Computed values

Q: What does r²SCAN+rVV10 give for the (010) surface of Ag2HgSnSe3S (space group Cm)?
A: The surface energy is 0.45 J/m2.

Q: What does r2SCAN give for BiNbO4 (space group Cc, no. 9)?
A: The compression modulus is 97 GPa.

Q: What does r2SCAN give for the (001) surface of Mn10RhPd33I2 (space group Amm2, no. 38)?
A: The surface energy is 0.07 J/m2.

Q: What does r2SCAN give for Mg2Ti2GaB5 (space group P-3m1, no. 164)?
A: The atomic volume is 11.3 Å3/atom.